First-principles data

At the r2SCAN level, Sr2LaPtO6 in Fm-3m shows a cell volume per atom of 15.3 Å3/atom.

According to r2SCAN, LaMgCu2Zn in I-4m2 has a mean atoms-in-molecules (AIM) charge on La of 1.42 e, a mean atoms-in-molecules (AIM) charge on Mg of 1.45 e, a mean atoms-in-molecules (AIM) charge on Cu of -1.14 e and a mean atoms-in-molecules (AIM) charge on Zn of -0.59 e.

At the r2SCAN level, La2MnRh4Sb3 in P-4m2, no. 115 shows a mean La Bader volume of 22.1 Å^3, a mean Mn Bader volume of 13.8 Å^3, a mean Rh Bader volume of 21.4 Å^3 and a mean Sb Bader volume of 22.2 Å^3.

At the r2SCAN level, Rh2PdZn9 in P4/mmm, no. 123 shows a reflectance at a wavelength of 450 nm of 38 %, a reflectance at a wavelength of 550 nm of 51 %, a reflectance at a wavelength of 633 nm of 69 % and a reflectance at a wavelength of 650 nm of 72 %.

According to r2SCAN, Mg3Rh2Pd in Cmmm, no. 65 has a Mg–Rh nearest-neighbor distance of 2.67 angstrom and a Mg–Pd nearest-neighbor distance of 2.69 angstrom.

According to r2SCAN, KYBeF6 in P21/m has a cell volume per atom of 13.1 Å3/atom.

According to r2SCAN, RaNb2O6 in P21/c has a m_h* normal to the bc plane of 1.0 m_0, an effective hole mass along the crystallographic c axis of 5.5 m_0 and a m_h* (∥ b) of 11 m_0.

According to r2SCAN, Cu2Au5Zn in I4/mmm, no. 139 has a calculated E_g^SOC of 0.00 eV.

At the HSE06 level, Cu2ZrTeSeS in C2/m, no. 12 shows a calculated E_g^dir of 0.84 eV, a calculated E_g^SOC of 0.49 eV and a calculated smallest direct gap including spin–orbit coupling (SOC) of 0.77 eV.

According to r2SCAN, Zr2Ti2In in I4/mmm, no. 139 has a real dielectric function ε_1(633 nm) of -0.07 and an absorptive part ε_2 of the complex permittivity for 633 nm light of 21.

According to r2SCAN, Zr3IrZn2 in P-3m1, no. 164 has an interband contribution to ε_2 at 0.5 eV of 49, an interband contribution to ε_2 at 0.75 eV of 55, an interband contribution to ε_2 at 1 eV of 42, an interband contribution to ε_2 at 1.25 eV of 32, an interband contribution to ε_2 at 1.5 eV of 28 and an interband contribution to ε_2 at 2 eV of 21.

According to r²SCAN+rVV10, Cs2BiBr5 in Pnma, no. 62 has a m_h* (∥ b) of 3.4 m_0, an effective hole mass along the crystallographic c axis of 4.8 m_0 and an a-axis hole effective mass of 38 m_0.

According to r²SCAN+rVV10, InSnSe2 in I4mm, no. 107 has a formation energy of -0.48 eV per atom.

At the r²SCAN+rVV10 level, Y4GeAsTe2 in P2/m shows an EFG V_zz (Ge) of 0.92 ×10²¹ V/m², a η_Q(Ge) of 0.36, a magnitude of C_Q(Ge) of 4.38 MHz, a highest-frequency Ge NQR line of 0.722 MHz, an EFG V_zz (As) of 1.01 ×10²¹ V/m² and a η_Q(As) of 0.90.

At the r2SCAN level, MnIrGa in Pnma, no. 62 shows a magnitude of C_Q(Ga) of 19.9 MHz and a highest-frequency Ga NQR line of 9.97 MHz.

At the r2SCAN level, La3Ni4Zn2 in C2/m, no. 12 shows a cell volume per atom of 19.3 Å3/atom.

At the r2SCAN level, LaTi2Rh2 in I4/mmm, no. 139 shows a stiffness matrix element C11 of 166 GPa, a stiffness matrix element C12 of 108 GPa, a stiffness matrix element C13 of 94.2 GPa, a stiffness matrix element C33 of 137 GPa, a stiffness matrix element C44 of 21.8 GPa and a stiffness matrix element C66 of 33.4 GPa.

At the r2SCAN level, EuLu2Se3 in P-3m1, no. 164 shows a magnetic moment of 0.00 Bohr magnetons per atom.

At the r²SCAN+rVV10 level, ZrS2I2 in P-1, no. 2 shows a cell volume per atom of 30.9 Å3/atom.

At the r²SCAN shifted to the HSE06 gap level, Dy2CuGe4O12 in P-1, no. 2 shows a refractive index at 589 nm in a direction 34° from the b axis of 1.71, a refractive index at 589 nm at 22° to the c axis of 1.78 and a refractive index at 589 nm in a direction 51° from the a axis of 1.78.

At the r2SCAN level, CaPdIrO6 in P-31c, no. 163 shows an Ir–O nearest-neighbor distance of 1.93 angstrom, a Pd–O nearest-neighbor distance of 1.99 angstrom and a Ca–O nearest-neighbor distance of 2.36 angstrom.

According to r2SCAN, Ga3AlN4 in Cm, no. 8 has a modulus of rigidity of 118 GPa, a Young's modulus of 296 GPa, a lateral contraction ratio ν of 0.25, a mass density of 5.45 g/cm³, a modulus of hydrostatic compression of 201 GPa and an A_U of 0.11.

At the r²SCAN+rVV10 level, PrAgSb2 in P4/nmm shows a real dielectric function ε_1(633 nm) of 5.7 and an absorptive part ε_2 of the complex permittivity for 633 nm light of 15.

At the r²SCAN with spin–orbit coupling level, LaYH2I4 in P-6m2, no. 187 shows a magnitude of the valence-band spin splitting of 4 meV and a conduction-band spin splitting of 0.00 meV.